Computed values

DFT-r2SCAN gives orthorhombic Ba2Cd2Cu4ZnHg in C222 a longitudinal wave velocity of the polycrystalline aggregate of 3.046 km/s, a transverse elastic wave velocity in the polycrystal of 1.341 km/s and a θD from the mean sound velocity of 159.8 K.